DFT results

compound, space group, system, functional, remark, ionization energy [eV], measured
brookite (TiO2), -, "(010)-oriented surface, film thickness 4.6 Å", hybrid DFT (HSE06), -, 9.18, TiO2 (phase not stated): ionisation energy 7.3 eV
(100)-oriented Si5C3Ge2 surface, C2, film thickness 11.4 Å, RPBE, -, 4.35, -
Sb2GaP2As, Cm, "sheet, 1 layer", PBE+D3(BJ), doubtful, 4.18, -
BaBiS2F, -, atomically thin sheet, DFT (r2SCAN), -, 5.55, -
(010)-oriented ordered ZnS0.5Se0.5 surface, Cm, film thickness 7.8 Å, PBE0@PBE, -, 7.06, -
tetragonal TlSe, I4/mcm, "(101) surface, 5.4 Å film", DFT (r2SCAN), -, 5.61, -
HfSe2, P63/mmc, "atomically thin sheet, 1-layer slab", PBE+D3(BJ), -, 6.34, -
ordered Cs0.5Rb0.5I, -, "slab model of the (11-20) surface, ~11 Å thick ({110} of the parent cubic lattice), outermost Rb replaced by Na", DFT (PBE), -, 5.39, -
(110)-oriented ordered InP0.5As0.5 surface, I-42d, film thickness 6.3 Å, HSE06@PBE, -, 5.37, -
(010)-oriented MgZn2O3 surface, Imm2, film thickness 14.5 Å, HSE06@PBE, -, 7.66, -
In3GaSe4, Cm, "sheet, 1 layer", PBE+D4, doubtful, 5.96, -
lautite (CuAsS), Pnma, "(010) surface, 3.8 Å film", PBE+D3(BJ), -, 5.03, -